Simulation summary

CoNiSi2 in P4/mmm was studied in r2SCAN, where its density of states within about 0.2 eV of the Fermi level equals 0.516 states/eV per atom and its mean Fermi velocity equals 4.197 10⁵ m/s.